Formula  Space group  Case  Theory  Remark  Result
Mg2Pd4In3  P-3m1, no. 164  -  PBEsol  -  bulk elastic modulus 108 GPa
KTl  P63/mmc, no. 194  Au substitutional on Tl (site 1 of 2), site fraction 1/16  vdW-DF2  doubtful: the moment doesn't fit the electron count, so bands are partly filled on this k-mesh  M_tot per cell 1.139 μB; maximum site-projected spin moment 0.054 μB
Li4OBr2  I4/mmm  (100) surface, 7.8 Å film  r2SCAN  -  surface energy σ 0.39 J m⁻²
Ti4Ni2P3  Amm2  (010) surface, 5.4 Å film  HSEsol  -  density of states N(E) averaged over approximately EF ± 0.2 eV 0.652 states/eV per atom
Ga2TeSe  P-6m2  Sb substituting for Te, 1 in 8  PET-OMat-S+D3(BJ) (machine-learned potential)  -  substitution energy 1.14 eV
RbHgBr3 (001) surface  C2/m, no. 12  10.2 Å thick  PET-OMat-S (machine-learned potential)  -  surface energy σ 0.04 J m⁻²
Mn8GaGe3  Amm2, no. 38  -  SevenNet-l3i5 (machine-learned potential)  doubtful: it relaxed to a cell whose proportions differ from the given one's by over 8%  bulk elastic modulus 158 GPa
NiCu3  I4/mmm  (100) surface, 5.3 Å film  HSE06  doubtful  electron work function 4.46 eV
Ge3Sb2SeTe5  P1  Al substituting for Ge (site 2 of 3), 1 in 9  r2SCAN+rVV10  -  density of states N(E) averaged over approximately EF ± 0.4 eV 0.254 states/eV per atom
Ni4Zn (110) surface  I4/m, no. 87  11.8 Å thick  HSE06  doubtful  electron work function 4.14 eV
PtCu2 (110) surface  I41/amd, no. 141  7.8 Å thick  r2SCAN  -  average nearest-neighbour interatomic distance 2.513 angstrom; film thickness measured between the outermost atomic centers 6.367 angstrom; shortest nearest-neighbor distance 2.437 angstrom
Pb4O2SBr2  C2/m, no. 12  -  SevenNet-0 (machine-learned potential)  without LO-TO splitting  highest phonon wavenumber at q = 0 (without LO–TO splitting) 388 1/cm
BaOsF6  R-3m, no. 166  -  HLE16  -  maximum site-projected spin moment 1.697 μB
ScZr4N5  I4/m  -  PBEsol  -  mean atomic volume 11.6 Å³ per atom
TiV5Sn2  P-4m2, no. 115  neutral Ti vacancy defect, 32-site supercell  HSE06  -  density of states N(E) averaged over approximately EF ± 0.4 eV 0.802 states/eV per atom
CuAg3Zn2Sn2S8  P1, no. 1  -  PBEsol+D3  doubtful: it includes the strain energy of another functional's geometry  mixing energy relative to Cu2ZnSnS4 and Ag2ZnSnS4 in the Pmc21 structure -0.541 meV atom⁻¹
In7As5Sb2  I-4m2, no. 119  -  r2SCAN  -  unit-cell edge length a 4.418 angstrom; length of lattice vector c 43.54 angstrom
In2GaP2As (100) surface  I-4m2, no. 119  4.1 Å thick  HSEsol  -  EA 3.61 eV
La2Ir3RhSi4  P-4m2, no. 115  neutral Ir on the Rh site, 40-site supercell  SCAN+rVV10  -  density of states N(E) averaged over approximately EF ± 0.4 eV 0.353 states/eV per atom
RbInBr2  C2/c  -  WC  -  theoretical energy band gap 1.95 eV
In2SnSe (110) surface  I-42d, no. 122  6.7 Å thick  LDA  doubtful: it includes the strain energy of another functional's geometry  surface energy σ 0.49 J m⁻²
Pd4Ag5Sn3  P3m1, no. 156  -  r2SCAN+rVV10  -  density of states N(E) averaged over approximately EF ± 0.4 eV 0.347 states/eV per atom
B5P2As2Sb  R3m  Bi substituting for As (site 2 of 2), 1 in 6  HSE06  -  theoretical largest Eg near the Fermi energy 1.026 eV; theoretical ε(lowest unoccupied) − ε(highest occupied) 1.026 eV
BaRhO6I  P312, no. 149  -  mBEEF  -  theoretical energy band gap 2.13 eV
KLaTi2O6  P4/mmm  Cl substituting for O (site 3 of 3), 1 in 24  r2SCAN+rVV10  doubtful: it includes the strain energy of another functional's geometry  substitution energy 3.48 eV
CdSnAsSb  Cm  -  HSE06  -  theoretical energy band gap 0.00 eV
Sc3In5  Cmmm, no. 65  neutral Sc on the In site (site 3 of 3), supercell size: 32 atoms, chemical potential limit: Sc-rich  SCAN+rVV10  doubtful: it includes the strain energy of another functional's geometry  defect formation enthalpy ΔHf -0.38 eV
chalcopyrite MgGeAs2  -  -  BLYP  -  theoretical largest Eg near the Fermi energy 0.688 eV; theoretical ε(lowest unoccupied) − ε(highest occupied) 0.688 eV
NbAu2  P6/mmm  Pb substituting for Au, 1 in 18  PBEsol  -  density of states N(E) averaged over approximately EF ± 0.4 eV 0.597 states/eV per atom
Mg2CdO3  C2/c, no. 15  -  PBEsol  -  mean atomic volume 10.7 Å³ per atom
TaNb2W3 (110) surface  P4/mmm, no. 123  9.1 Å thick  optPBE-vdW  doubtful: it includes the strain energy of another functional's geometry  surface energy σ 2.82 J m⁻²
Ir2Ni4GaSi  P-4m2, no. 115  Sn substitutional on Si, site fraction 1/4  LDA  -  density of states N(E) averaged over approximately EF ± 0.4 eV 1.159 states/eV per atom; spin polarization around the Fermi energy -10.03 %; M_tot per cell 3.358 μB; maximum site-projected spin moment 0.284 μB